Simulation summary

NaPoSeS (I-4m2), 1 + 1 superlattice; PET-MAD-S 1.6 (machine-learned potential); B0 45 GPa
In4HgSeTeS (#10), superlattice, 1/1 stacking; PET-MAD-S 1.6 (machine-learned potential); B0 46 GPa
ordered Sn0.5Ge0.5S2 (#82), superlattice, 1/1 stacking; DFT-PBEsol; B0 17 GPa
Ti-Sn-Pb compound Ti6SnPb (#147), superlattice, 3/3 stacking; MACE-MPA-0 (machine-learned potential); B0 109 GPa
Ta-Fe-Ni-Zn compound TaFe2Ni2Zn (#44), superlattice, 1/1 stacking; DFT-PBEsol; B0 201 GPa
Ir2SnGe (P-6m2), 1 + 1 superlattice; SOGGA; B0 194 GPa
SrMgCu2 (P4/mmm); PET-OMat-S (machine-learned potential); B0 43 GPa
ordered Mo0.5W0.5 (#129), superlattice, 4/4 stacking; EAM (force field); B0 288 GPa
Zr-In compound Zr3In (#223); PET-OMAD-S (machine-learned potential); B0 94 GPa
FeCoPt6 (Fm-3m), 1 + 1 superlattice; EAM (force field); B0 279 GPa
Mn-Fe-Co compound Mn3Fe3Co2 (#25), superlattice, 1/1 stacking; PET-OMat-S (machine-learned potential); B0 261 GPa
LaCoGeP (#129); PET-OMat-S (machine-learned potential); B0 84 GPa
wurtzite CdSe (P63mc); hybrid DFT (HSE06); B0 51 GPa [expt.: bulk modulus 53.7 GPa (wurtzite)]
Hg2SeS (P-4m2), 1 + 1 superlattice; DFT (LDA); B0 62 GPa
Ir-Co-Pt-Ni compound Ir4CoPtNi2 (#115), superlattice, 1/1 stacking; DFT-PBEsol; B0 326 GPa
Nd-Co-Cd compound NdCo2Cd (#51); PET-OMat-S (machine-learned potential); B0 78 GPa
ordered InSe0.5S0.5 (#10), superlattice, 1/1 stacking; SevenNet-l3i5 (machine-learned potential) (remark: doubtful: it relaxed to a cell whose proportions differ from the given one's by over 8%); B0 18 GPa
anti-CdI2-type tantalum hemicarbide; DFT (r2SCAN); B0 273 GPa
HfV2P (Cmcm); PET-MAD-S 1.6 (machine-learned potential); B0 166 GPa
InGaP2 (P3m1), 1 + 1 superlattice; GFN1-xTB (tight binding); B0 71 GPa
CaLaCu2Si2Ge2 (#38), superlattice, 1/1 stacking; PET-OMat-S (machine-learned potential); B0 76 GPa
Ir-Co-Ni compound IrCo2Ni2 (#85), superlattice, 2/2 stacking; SevenNet-l3i5 (machine-learned potential); B0 257 GPa
Na2RhSbSe4 (P2/m), 1 + 1 superlattice; PET-OMat-S (machine-learned potential); B0 41 GPa
barium sulfide Ba6S5 (#12); PET-OMAD-S (machine-learned potential); B0 36 GPa
Ni-Mn-Fe compound Ni2MnFe (#51), superlattice, 2/2 stacking; DFT-PBEsol (remark: not the ground state); B0 218 GPa
ruthenium dioxide (#136); PET-OMat-S (machine-learned potential); B0 258 GPa [expt.: bulk modulus 270 GPa]
Ir3SiGe (#10), superlattice, 1/1 stacking; PET-OMat-S (machine-learned potential); B0 222 GPa
Rh-Au-Cd compound RhAuCd4 (#123); DFT-PBEsol; B0 82 GPa
Mn-Fe compound Mn5Fe (#65); DFT (r2SCAN) (remark: doubtful); B0 92 GPa
NaAgCdSe2 (P3m1); PET-OMAD-S (machine-learned potential); B0 35 GPa
Ti-W-Mn-Co compound Ti2W4MnCo (#11), superlattice, 2/2 stacking; MACE-MPA-0 (machine-learned potential); B0 231 GPa
Ti-Ir-Rh compound TiIrRh (#10), superlattice, 1/1 stacking; MACE-MPA-0 (machine-learned potential); B0 237 GPa